Computed values

1. TiP in Fm-3m: DFT (PBEsol) formation energy -1.17 eV/atom; vs measured: TiP (hexagonal, P63/mmc): formation enthalpy -1.47 eV/atom (298 K)
2. Cs6Cl5Br in Cmmm: DFT (PBEsol) formation energy -1.99 eV/atom
3. Pb2NbSnO6 in P4/mmm: DFT (PBE) formation energy -1.65 eV/atom
4. Si2CGe in Pmm2: DFT (PBE) formation energy 0.37 eV/atom
5. PtCo3SiGe3 in Pm: SCAN (remark: doubtful: it includes the strain energy of another functional's geometry) formation energy -0.37 eV/atom
6. Ag2GaBC2 in P-6m2: DFT (PBEsol) (remark: doubtful) formation energy 0.92 eV/atom
7. Ba2OsAlSe6 in Fm-3m: TPSS formation energy -0.85 eV/atom
8. HfTiV2O8 in P2: r2SCAN meta-GGA (remark: doubtful: it includes the strain energy of another functional's geometry) formation energy -3.08 eV/atom
9. BaCaHf2O6 in P4mm, ordered P4mm structure with 33% unlike-atom pairs: optB88-vdW (remark: doubtful: it includes the strain energy of another functional's geometry) formation energy -3.66 eV/atom
10. TiTaSiGe in Pmmm: DFT (PBE) formation energy -0.33 eV/atom
11. AuCuPdSn in P3m1: SevenNet-l3i5 (machine-learned potential) formation energy -0.02 eV/atom
12. GaNbCGe in R3m: RPBE (remark: doubtful: it includes the strain energy of another functional's geometry) formation energy 0.26 eV/atom